DFT results

Er (space group P63/mmc) by BEEF-vdW (remark: 4f moments left out) → spin moment per Er atom 0.00 μB [experiment: ordered moment 9 μB (hcp, for Er, neutron diffraction)]